Relaxed structures from a DFT study of Er on Zn's site in MgZn3Se4 (P-43m)

They can include metastable forms and reference structures, such as a clean host or a free molecule. Learned potentials proposed many of the starting structures, and made any amorphous part.

A periodic cell (ErMg6Se24Zn17, charge +1), relaxed in DD-RSH-CAM with forces of up to 0.19 eV/Å left:
48
Lattice="-5.7376 -5.7376 5.7376 -5.7376 5.7376 5.7376 -5.7376 0 -11.4751" pbc="T T T"
Se -7.324 1.33 -7.071
Zn -8.547 -2.844 -5.786
Mg -5.717 -0.058 -5.666
Zn -8.683 2.893 -5.672
Se -9.91 -4.402 -4.386
Se -7.216 -1.479 -4.237
Se -10.048 1.454 -4.243
Er -11.488 -2.852 -2.865
Zn -2.881 -0.008 -2.856
Zn -8.532 0.084 -2.876
Zn -11.485 2.893 -2.86
Zn -5.731 -2.859 -2.826
Se -12.92 1.453 -1.477
Se -10.019 4.286 -1.457
Se -7.208 -4.272 -1.448
Se -4.292 -1.437 -1.438
Se -7.171 1.508 -1.441
Se -9.89 -1.327 -1.322
Mg -5.75 0.012 0.012
Zn -8.606 2.889 0.011
Zn -8.535 -2.889 0.087
Mg -11.484 0.079 0.073
Se -12.915 -1.481 1.439
Se -10.014 -4.278 1.465
Se -1.473 -1.454 1.472
Se -7.187 -1.426 1.502
Se -10.007 1.51 1.493
Se -4.287 1.467 1.47
Se -7.209 4.3 1.461
Zn -2.955 -0.067 2.846
Zn -5.763 2.882 2.845
Zn -11.457 -2.861 2.864
Zn -5.774 -2.864 2.895
Zn -14.276 -0.064 2.905
Zn -8.618 0.024 2.881
Se -7.22 -4.277 4.294
Se -4.316 -1.481 4.317
Se -10.046 -1.426 4.261
Se -7.223 1.511 4.264
Se -4.276 4.26 4.256
Zn -8.693 -2.888 5.674
Mg -5.748 0.077 5.684
Zn -8.628 2.887 5.745
Mg -5.776 5.681 5.685
Mg -11.487 0.011 5.751
Se -7.329 -1.337 7.083
Se -10.061 1.507 7.2
Zn -8.691 0.078 8.625

A periodic cell (ErMg6Se24Zn17, net moment 1 μB), relaxed in DD-RSH-CAM with forces of up to 0.24 eV/Å left:
48
Lattice="-5.7376 -5.7376 5.7376 -5.7376 5.7376 5.7376 -5.7376 0 -11.4751" pbc="T T T"
Mg -5.735 -0.001 -11.441
Se -7.36 1.086 -7.078
Zn -8.285 3.147 -5.98
Mg -11.386 0.138 -5.769
Zn -8.599 -2.883 -5.722
Mg -5.708 -0.129 -5.636
Se -9.902 1.598 -4.375
Se -10.04 -4.264 -4.225
Se -7.226 -1.51 -4.208
Zn -8.554 0.147 -2.952
Zn -2.896 -0.009 -2.874
Zn -11.431 2.826 -2.908
Er -11.722 -2.722 -2.617
Se -4.299 -1.455 -1.457
Se -12.928 1.482 -1.471
Se -7.206 -4.267 -1.402
Se -7.158 1.482 -1.433
Se -10.029 4.24 -1.437
Se -9.804 -1.279 -1.345
Mg -11.557 -0.045 0.006
Mg -5.739 -0.003 0.015
Zn -8.621 2.842 0.011
Zn -8.541 -2.857 0.083
Se -10.06 1.452 1.45
Se -10.036 -4.262 1.455
Se -7.179 -1.429 1.517
Se -4.271 1.45 1.478
Se -7.226 4.28 1.451
Se -12.935 -1.395 1.608
Zn -2.979 -0.196 2.805
Zn -5.763 2.881 2.849
Zn -11.466 -2.853 2.9
Zn -5.79 -2.903 2.897
Zn -8.636 0.03 2.861
Zn -11.478 2.836 2.903
Zn -14.384 0.027 2.963
Se -7.205 1.476 4.245
Se -7.226 -4.319 4.296
Se -4.353 -1.531 4.328
Se -10.026 -1.432 4.279
Zn -8.667 -2.899 5.68
Zn -8.614 2.861 5.704
Mg -11.485 -0.007 5.759
Se -7.329 -1.271 6.999
Se -10.058 1.505 7.18
Se -7.192 4.226 7.166
Zn -8.667 0.073 8.623
Se -10.068 -1.419 9.977

A periodic cell (ErMg6Se24Zn17, charge -1), relaxed in DD-RSH-CAM:
48
Lattice="-5.7376 -5.7376 5.7376 -5.7376 5.7376 5.7376 -5.7376 0 -11.4751" pbc="T T T"
Se -7.319 1.175 -7.098
Mg -11.421 0.206 -5.786
Zn -8.629 -2.785 -5.738
Mg -5.742 -0.109 -5.644
Se -9.926 1.583 -4.354
Se -9.985 -4.313 -4.305
Se -7.248 -1.47 -4.175
Zn -11.432 2.865 -2.964
Zn -2.901 -0.034 -2.858
Zn -8.627 0.153 -2.916
Zn -5.755 2.866 -2.836
Er -11.65 -2.693 -2.723
Zn -13.813 -0.481 -2.352
Se -10.048 4.275 -1.451
Se -7.192 -4.284 -1.392
Se -4.321 -1.468 -1.444
Se -7.191 1.478 -1.417
Se -12.918 1.644 -1.444
Se -9.811 -1.323 -1.3
Zn -13.777 -2.278 -0.568
Mg -11.636 -0.046 -0.062
Mg -5.77 -0.017 0.022
Mg -0.069 0.015 -0.002
Zn -8.671 2.848 0
Zn -8.528 -2.886 0.108
Se -1.503 -1.474 1.422
Se -10.095 1.429 1.432
Se -7.264 4.293 1.409
Se -10.044 -4.279 1.474
Se -7.179 -1.45 1.543
Se -4.303 1.458 1.467
Se -12.952 -1.433 1.601
Zn -5.704 -2.956 2.84
Zn -2.974 -0.139 2.829
Zn -5.833 2.877 2.82
Zn -8.67 0.013 2.866
Zn -11.492 2.833 2.893
Zn -14.359 0.01 2.955
Se -7.284 1.501 4.234
Se -7.257 -4.28 4.256
Se -4.391 -1.468 4.31
Se -10.092 -1.423 4.278
Se -4.497 4.285 4.254
Zn -8.712 -2.897 5.65
Mg -11.431 0.058 5.843
Zn -8.71 2.811 5.789
Se -7.287 -1.325 6.892
Se -9.928 1.382 7.321

A periodic cell (ErMg6Se24Zn17, charge -3), relaxed in DD-RSH-CAM:
48
Lattice="-5.7376 -5.7376 5.7376 -5.7376 5.7376 5.7376 -5.7376 0 -11.4751" pbc="T T T"
Mg -5.846 0.149 -11.221
Se -7.581 1.423 -6.928
Zn -8.519 -2.683 -5.954
Mg -5.613 0.149 -5.998
Zn -8.68 3.053 -5.537
Se -9.62 -4.305 -4.556
Se -7.059 -1.385 -4.387
Se -10.01 1.359 -4.289
Se -4.268 1.42 -4.223
Er -11.473 -3.226 -2.87
Zn -5.735 -2.841 -2.926
Zn -8.502 -0.014 -2.941
Zn -2.859 -0.05 -2.873
Zn -11.469 2.683 -2.878
Zn -9.376 -5.075 -2.098
Se -12.927 1.362 -1.463
Se -7.096 1.376 -1.477
Se -4.228 -1.535 -1.446
Se -9.948 -1.329 -1.412
Se -10.022 3.988 -1.415
Zn -8.658 -2.955 -0.053
Mg -5.701 -0.091 0.016
Zn -8.593 2.668 -0.007
Mg -11.554 -0.065 0.102
Se -7.206 -1.529 1.434
Se -4.377 1.491 1.422
Se -7.233 4.204 1.429
Se -10.02 1.377 1.517
Se -12.997 -1.375 1.651
Zn -2.088 0.661 2.084
Zn -11.495 -2.855 2.81
Zn -5.703 -2.854 2.908
Zn -8.596 -0.098 2.856
Zn -5.723 2.896 2.908
Se -4.201 -1.375 4.07
Se -7.186 -4.315 4.212
Se -7.174 1.374 4.203
Se -9.992 -1.523 4.281
Se -12.82 1.488 4.292
Se -4.402 4.354 4.371
Mg -5.643 -0.068 5.621
Mg -11.498 -0.089 5.705
Zn -8.604 2.666 5.724
Zn -8.545 -2.947 5.764
Se -7.249 -1.333 7.133
Se -7.182 3.986 7.137
Se -10.102 1.376 7.197
Zn -8.694 -0.014 8.661

A periodic cell (ErMg6Se24Zn17, charge -2, net moment 1 μB), relaxed in DD-RSH-CAM:
48
Lattice="-5.7376 -5.7376 5.7376 -5.7376 5.7376 5.7376 -5.7376 0 -11.4751" pbc="T T T"
Se -7.411 1.129 -7.151
Zn -8.678 -2.75 -5.694
Mg -5.796 -0.063 -5.693
Mg -11.461 0.157 -5.747
Se -10.025 -4.287 -4.283
Se -9.947 1.569 -4.347
Se -7.236 -1.448 -4.176
Zn -2.909 -0.052 -2.919
Zn -8.625 0.16 -2.906
Zn -11.441 2.853 -2.946
Er -11.68 -2.653 -2.654
Zn -13.648 -0.466 -2.321
Se -4.321 -1.479 -1.484
Se -7.175 -4.276 -1.377
Se -7.173 1.504 -1.433
Se -12.934 1.715 -1.383
Se -10.06 4.287 -1.434
Se -9.746 -1.313 -1.297
Zn -13.684 -2.296 -0.513
Mg -11.667 -0.122 -0.146
Mg -5.78 -0.032 -0.013
Zn -8.679 2.837 -0.005
Zn -8.514 -2.864 0.109
Se -10.056 -4.275 1.44
Se -10.112 1.397 1.394
Se -4.308 1.427 1.42
Se -7.238 4.262 1.394
Se -7.154 -1.449 1.554
Se -12.971 -1.363 1.662
Zn -5.696 -2.983 2.832
Zn -2.982 -0.196 2.777
Zn -8.662 0.026 2.841
Zn -5.761 2.882 2.825
Zn -11.493 -2.843 2.868
Zn -11.495 2.812 2.859
Zn -14.401 0.066 2.985
Se -7.241 -4.345 4.211
Se -10.063 -1.437 4.249
Se -7.25 1.495 4.207
Se -4.407 4.293 4.233
Se -4.421 -1.474 4.295
Zn -8.682 -2.944 5.6
Zn -8.697 2.796 5.741
Mg -5.755 5.729 5.715
Mg -11.41 0.031 5.819
Se -7.343 -1.379 6.863
Se -7.221 4.229 7.11
Se -9.92 1.385 7.281
